At the r2SCAN+rVV10 level, RbHfS2 in P63/mmc shows a magnetization M of 0.00 μB/atom. According to r2SCAN, Li2BeCl4 in R-3 has a magnetization M of 0.00 μB/atom. According to r2SCAN+rVV10, beryllium dihydroxide in P-3m1 has a formation energy of -1.60 eV per atom. In experiments on Be(OH)2 (alpha), the formation enthalpy is -215.7 kcal/mol (298 K). At the r2SCAN, from the Fermi surface level, Ni3Ti-type TiPt3 shows a ⟨ω_p⟩ of 1.55 eV.